First-principles data

Q: What does r²SCAN give for Y2Pt3AuSi4 (space group P-4m2)?
A: The intraband plasma frequency is 5.28 eV, the r.m.s. Fermi speed is 7.52 ×10⁵ m/s, the ρ0λ product is 13.5 ×10⁻¹⁶ Ω m², the lowest free-carrier plasma energy is 4.07 eV, the maximum Drude plasma frequency is 5.79 eV and the resistivity × MFP along the best axis is 11.4 ×10⁻¹⁶ Ω m².

Task: estimate the r²SCAN+rVV10 result for LaCaSeS (space group No. 160).
Answer: intraband plasma frequency 3.77 eV, r.m.s. Fermi speed 5.79 ×10⁵ m/s, ρ0λ product 20.8 ×10⁻¹⁶ Ω m², lowest free-carrier plasma energy 3.29 eV, maximum Drude plasma frequency 4.00 eV and resistivity × MFP along the best axis 18.9 ×10⁻¹⁶ Ω m²